Simulation summary

Within PBEsol, In8IrLa2 (P4/mmm) (-1% uniaxial strain along [110]) is found to have a calculated band gap E_g of 0.00 eV.
GaIn3N3Sb (P3m1) (+1% uniaxial strain along [0001]) was studied in rev-vdW-DF2, where its average DOS within approximately ±0.2 eV of the Fermi level equals 0.226 states/eV per atom, its E_strain equals 0.217 meV/atom and its σ_uniaxial (tensile > 0) equals 0.518 GPa.
Ga2Co4FeMn (R3m) (+1.2% biaxial strain in the (11-20) plane) was studied in MACE-MPA-0 (machine-learned potential), where its E_strain equals 3.753 meV/atom and its average in-plane stress (tensile positive) equals 4.097 GPa.
PbCdSeTe (P4/nmm) (at 3 GPa) was studied in r2SCAN, where its onset of the high-absorption region (α ≥ 10/μm) equals 1.485 eV, its index of refraction n for 193 nm light equals 1.356 and its k (193 nm) equals 1.744.
Within HSE06, Lu6TeO12 (R-3) (on the lattice of Sc6TeO12) is found to have a nearest-neighbor distance averaged over all atoms of 2.003 angstrom and a mean Lu-site bond distance (CN = 6) of 2.169 angstrom.
Within PET-OMat-S (machine-learned potential), Re3Ta5 (P4/mmm) is found to have a lowest optical-branch frequency at the BZ center (negative for an imaginary mode) of 68.03 cm-1.
Ag2YSb (P63/mmc) was studied in MS0, where its heat of formation equals -0.54 eV atom⁻¹.
In2MgSe4 (Fd-3m) was studied in LDA (remark: doubtful: it includes the strain energy of another functional's geometry), where its relative energy E_rel (reference: R-3m structure) equals 3.01 meV/atom.
Sn3Sc4Ge (Pmm2) (-1% uniaxial strain along [001]) was studied in PBEsol, where its average DOS within approximately ±0.2 eV of the Fermi level equals 0.579 states/eV per atom, its E_strain equals 1.324 meV/atom and its σ_uniaxial (tensile > 0) equals -1.787 GPa.
Within r2SCAN, Al3Cu2Ni (P4/mmm) (on the lattice of AuCu2Al3) is found to have an average DOS within approximately ±0.2 eV of the Fermi level of 0.283 states/eV per atom.
Within r2SCAN, Ir3Au (I4/mmm) is found to have a heat of formation of 0.34 eV atom⁻¹.
Pb2NiCoZr2 (P-4m2) was studied in optB88-vdW, where its total magnetic moment per atom equals 0.12 μ_B/atom.
Within r2SCAN, TaHf2TiSi4 (Pmmm) is found to have a volume per atom of 16.2 Å³/atom.
Cr2B (I4/mcm) (+1% biaxial strain in the (001) plane) was studied in MACE-MPA-0 (machine-learned potential), where its E_strain equals 3.496 meV/atom and its average in-plane stress (tensile positive) equals 5.904 GPa.
AuCu5Co4Hf6 (Amm2) (-1.6% uniaxial strain along [001]) was studied in PBEsol, where its volume per atom equals 15.1 Å³/atom.
Within r2SCAN, VInBaF6 (P3m1) (spins 120° spiral) is found to have a maximum spin magnetic moment on a single atom of 1.523 Bohr magnetons and a relative energy (FM start = 0) of 0.004 meV per V atom.
Within rVV10, C6FI2N3O6 (C2) (at 2 GPa) (remark: doubtful: two programs disagree under rVV10) is found to have a direction-averaged hole mass m_h (harmonic mean) of 3.785 m_0.
Within HSE06, Ga5FeLa (P4/mmm) (remark: not the ground state; doubtful) is found to have an average DOS within approximately ±0.2 eV of the Fermi level of 0.332 states/eV per atom.
Within PBEsol, Cu3PSe4 (Pmn21) is found to have a heat of formation of -0.14 eV atom⁻¹.
Within r2SCAN, Hg2Pb3Se2Te3 (R3m) is found to have a heat of formation of -0.34 eV atom⁻¹.
Within SevenNet-l3i5 (machine-learned potential), Sn2MnMgO6 (R3) is found to have a volume per atom of 12.1 Å³/atom.
Within PBEsol, Ti2NbTe4 (C2/m) is found to have a heat of formation of -0.62 eV atom⁻¹.
Within AM05, Al4Ti3 (I4/mmm) is found to have a heat of formation of -0.21 eV atom⁻¹.
Within HSE06+D3, C16H8F4I2N2O2 (P-1) is found to have a calculated band gap E_g of 2.79 eV.
Within rVV10, C4H6N4O3S2 (P-1) (-1.5% biaxial strain in the (100) plane, other dimensions held) is found to have a calculated band gap E_g of 3.10 eV.
Within MACE-MPA-0 (machine-learned potential), Zr4PdPtNi2Si4 (Pm) is found to have a bulk modulus K of 157 GPa.
IrNaRbF6 (P312) was studied in vdW-DF2, where its maximum spin magnetic moment on a single atom equals 0.712 Bohr magnetons.
Within r2SCAN, Co3AgRu3 (R3m) (on the lattice of Ru3CuCo3) is found to have a total magnetic moment per atom of 1.02 μ_B/atom.
ScLaOS2 (P4/nmm) (on the lattice of LaScOSe2) was studied in TASK, where its onset of the high-absorption region (α ≥ 10/μm) equals 3.244 eV, its R at 589 nm equals 17.63 %, its index of refraction n for 589 nm light equals 2.447, its k (589 nm) equals 0.010, its index of refraction n for 193 nm light equals 1.800 and its k (193 nm) equals 0.857.
Fe2Co3PtNi2 (Cmmm) was studied in PBEsol, where its bulk modulus K equals 234 GPa.
Y6As5S (C2/m) was studied in SevenNet-0 (machine-learned potential), where its bulk modulus K equals 77 GPa.
Within HSE06, GeSb (R3m) (on the lattice of SiSb) is found to have an average DOS within approximately ±0.2 eV of the Fermi level of 0.036 states/eV per atom.